{"formula": "Hg2Se5", "sg": "C2", "xc": "r2SCAN+rVV10", "ρ [g cm⁻³]": 7.15, "formation energy ΔE_cp relative to the most competing phases [meV per atom]": 40, "cohesive energy (E_coh) [eV/atom]": 2.25}
{"formula": "V7Si2N10", "sg": "P6_3/mmc, No. 194", "xc": "DFT (r2SCAN)", "V/N [Å^3/atom]": 9.1}
{"formula": "SiB8O8F12", "sg": "P1, No. 1", "xc": "DFT (r2SCAN)", "computed E_g [eV]": 9.45}
{"formula": "CaScAsSe", "sg": "R3m", "xc": "DFT (r2SCAN)", "computed E_g [eV]": 0.63}
{"formula": "KCoMn2O6", "sg": "Cmcm, No. 63", "case": "(001) slab", "xc": "r2SCAN+U", "surface energy σ [J/m2]": 0.44}
{"formula": "Li5NbO5", "sg": "C2/m", "xc": "DFT (r2SCAN)", "ΔH_f [eV/atom]": -2.46}
{"formula": "MgZnO2", "sg": "Pmc2_1, No. 26", "case": "temperature: 300", "xc": "DFT (r2SCAN)", "highest principal lattice thermal conductivity (LTC) at 300 K from an r2SCAN phonon BTE calculation [W/m·K]": 38.80, "isotropic average of the lattice thermal conductivity tensor at 300 K without isotopic disorder (phonon Boltzmann equation, r2SCAN meta-GGA) [W/m·K]": 35.63, "four-phonon contribution to the total scattering rate of heat-carrying phonons at 300 K (BTE, r2SCAN) [%]": 5.9, "mean free path above which phonons carry half of the heat at 300 K (Boltzmann transport, r²SCAN) [nm]": 113.3, "aa component of the lattice thermal conductivity tensor at 300 K (BTE with r2SCAN force constants) [W/m·K]": 38.80, "BTE-calculated b-direction phonon thermal conductivity κ_ph at 300 K in r2SCAN [W/m·K]": 28.25}
{"formula": "LiBO2", "sg": "R-3m", "xc": "DFT (r2SCAN)", "net spin moment [μ_B/atom]": 0.00}
{"formula": "AlSiCN", "sg": "P3m1", "case": "(11-20) surface", "xc": "r2SCAN+rVV10", "ionization potential [eV]": 5.40}
{"formula": "Nd3Ni2TaO9", "sg": "P2_1/c, No. 14", "xc": "r2SCAN+U", "formation energy ΔE_cp relative to the most competing phases [meV per atom]": 2}
{"formula": "Cu3GeS4", "sg": "P-43m, No. 215", "xc": "r2SCAN+rVV10", "G-modulus [GPa]": 34, "Young's modulus E [GPa]": 91}
{"formula": "K2Na2BeP2", "sg": "C2/m", "case": "temperature: 300", "xc": "Boltzmann equation in PET-MAD, on a structure that the potential relaxed and DFT didn't", "average lattice thermal conductivity at 300 K from the Boltzmann transport equation with a machine-learned potential [W/m·K]": 1.98, "phonon thermal conductivity in the direction of highest conductivity at 300 K from Boltzmann transport calculations with an ML potential [W/m·K]": 2.21, "κ_L along the lowest-κ direction at 300 K (MLIP, BTE) [W/m·K]": 1.59, "κ_ph anisotropy ratio (max/min, 300 K, MLFF + BTE)": 1.40, "mean phonon thermal conductivity κ_ph at 300 K for isotopically pure material (Boltzmann transport, machine-learned force field) [W/m·K]": 1.99, "MLIP-predicted mean relative line width of the phonon modes at 300 K from the Peierls-Boltzmann equation [%]": 3.40}
{"formula": "Ta2WRe", "sg": "Fm-3m", "xc": "DFT (r2SCAN)", "net spin moment [μ_B/atom]": 0.00}
{"formula": "CuAu-ordered GaAlN2", "case": "temperature: 300, grain: 20", "xc": "Boltzmann equation in PET-MAD, on a structure that the potential relaxed and DFT didn't", "fractional contribution of the wave-like channel to κ_ph at T = 300 K from the BTE using a machine-learning potential (MLP) [%]": 0.00, "relative contribution of four-phonon processes to the scattering of heat-carrying modes at 300 K, from the Boltzmann transport equation with a machine-learned potential [%]": 2.0, "mean free path above which phonons carry half of the heat at 300 K (Boltzmann transport, machine-learned potential) [nm]": 298.2, "a-axis lattice thermal conductivity at 300 K (BTE, machine-learned potential) [W/m·K]": 150.03, "lattice thermal conductivity along the b axis at 300 K from the Boltzmann transport equation with a machine-learning potential [W/m·K]": 150.03, "c-axis κ_lat at 300 K from Boltzmann transport with a machine-learned force field [W/m·K]": 118.58}
{"formula": "Gd2FeIrB4", "sg": "P2_1/m, No. 11", "case": "(101) slab", "xc": "r2SCAN+rVV10", "surface energy σ [J/m2]": 1.84}
{"formula": "Gd2O3", "sg": "C2/m, No. 12", "xc": "r2SCAN, with HSE06's ε∞", "maximum phonon frequency ω_max at Γ (with NAC) [cm-1]": 624}
{"formula": "KNa4LiAlAs3", "sg": "P-1, No. 2", "xc": "hybrid DFT (HSE06)", "computed smallest direct band-gap energy E_g,dir [eV]": 1.53}
{"formula": "AlNb2O6", "sg": "P4_2/mnm, No. 136", "xc": "DFT (r2SCAN)", "net spin moment [μ_B/atom]": 0.00}
{"formula": "CuPtSbS3", "sg": "P2_12_12_1, No. 19", "xc": "r2SCAN+rVV10", "net spin moment [μ_B/atom]": 0.00}
{"formula": "InP", "case": "temperature: 300", "xc": "r2SCAN+rVV10", "κ_ph ∥ c (300 K, BTE, r2SCAN) [W/m·K]": 70.42, "experiment": "thermal conductivity = 0.67 W/(cm K) (zincblende, 300 K, n-type, 7e15 to 2e17 cm-3, macrocrystalline)"}
{"formula": "Pd2CuSn4", "sg": "R-3m, No. 166", "case": "spin-orbit: if heavy", "xc": "the bands' velocities (r2SCAN, with PBEsol's spin-orbit correction)", "plasma frequency ω_p (r²SCAN, with any spin-orbit correction) [eV]": 6.10}
{"formula": "Ba2AgScO4", "sg": "P4/mmm", "xc": "the Bethe-Salpeter equation (on r2SCAN's bands)", "BSE binding energy of the lowest singlet exciton [eV]": 0.587, "singlet–triplet energy gap ΔE_ST [meV]": 116.6, "polarization-maximized oscillator strength of the lowest bright excitonic transition [per nm³]": 0.9, "first bright exciton's total oscillator strength [per nm³]": 0.30, "E(first non-dark singlet) − E(S_1) [meV]": 75, "first bright exciton energy above S_1 [meV]": 75}
{"formula": "MnCo2Ga3", "sg": "P4/mmm, No. 123", "xc": "DFT (r2SCAN)", "net spin moment [μ_B/atom]": 0.00}
{"formula": "Rh2As", "sg": "Fm-3m", "xc": "DFT (r2SCAN)", "ΔH_f [eV/atom]": -0.53}
{"formula": "HfTa2C3", "sg": "Immm, No. 71", "xc": "DFT (r2SCAN)", "G-modulus [GPa]": 225, "Young's modulus E [GPa]": 542}
{"formula": "CaCu2Si2", "sg": "I4/mmm, No. 139", "xc": "DFT (r2SCAN)", "phonon-limited resistivity at 300 K along the most conductive direction (r2SCAN) [uOhm cm]": 6.87, "resistivity anisotropy ρ_max/ρ_min (r2SCAN)": 1.41, "r2SCAN electron-phonon resistivity at 77 K in the Ziman approximation [uOhm cm]": 1.03, "temperature coefficient of resistivity (TCR) due to electron-phonon scattering at 300 K, calculated with r2SCAN [% per K]": 0.393, "τ_Drude (300 K, r2SCAN) [fs]": 16.2, "plasma energy ħω_p (r2SCAN) [eV]": 5.95}
{"formula": "LiCu4B10C10N10I5", "sg": "P1, No. 1", "case": "gap: HSE06, wavelength: 589, thickness: 500", "xc": "an independent-particle absorption spectrum (r2SCAN+rVV10, shifted to HSE06's gap)", "computed optical absorption edge minus bandgap [eV]": 0.00, "refractive index n (λ = 589 nm)": 2.14, "Δn at 589 nm": 0.418}
{"formula": "NaSnP", "sg": "P63mc", "case": "temperature: 300", "xc": "Boltzmann equation in PET-MAD, on a structure that the potential relaxed and DFT didn't", "average lattice thermal conductivity at 300 K from the Boltzmann transport equation with a machine-learned potential [W/m·K]": 5.22, "phonon thermal conductivity in the direction of highest conductivity at 300 K from Boltzmann transport calculations with an ML potential [W/m·K]": 6.75, "κ_L along the lowest-κ direction at 300 K (MLIP, BTE) [W/m·K]": 2.17, "κ_ph anisotropy ratio (max/min, 300 K, MLFF + BTE)": 3.11, "mean phonon thermal conductivity κ_ph at 300 K for isotopically pure material (Boltzmann transport, machine-learned force field) [W/m·K]": 5.52, "MLIP-predicted mean relative line width of the phonon modes at 300 K from the Peierls-Boltzmann equation [%]": 2.82}
{"formula": "WB2S4", "sg": "P-3m1, No. 164", "xc": "hybrid DFT (HSE06)", "computed E_g [eV]": 1.87}
{"formula": "TmHO", "sg": "F-43m, No. 216", "xc": "DFT (r2SCAN)", "remark": "4f moments left out", "net spin moment [μ_B/atom]": 0.00}
{"formula": "LaNiRuP2", "sg": "I-4m2, No. 119", "xc": "Meep, on r2SCAN", "WGP extinction ratio at 248 nm [dB]": 32.2, "wire-grid transmission for the passed polarisation at 248 nm [%]": 44}
{"formula": "Au5CdSi", "sg": "P4/mmm, No. 123", "xc": "DFT (r2SCAN)", "ΔH_f [eV/atom]": -0.09}